Task: estimate the WC result for a nanosheet of Br4CoZn (remark: doubtful: it includes the strain energy of another functional's geometry).
Answer: energy of mixing from CoBr2 and ZnBr2 as such sheets 10.91 meV/atom

Task: estimate the PET-OMat-S (machine-learned potential) result for a sheet of ZnCo3Br8 (remark: doubtful: the cell and its end members may not have kept one structure).
Answer: energy of mixing from CoBr2 and ZnBr2 as such sheets -0.070 meV/atom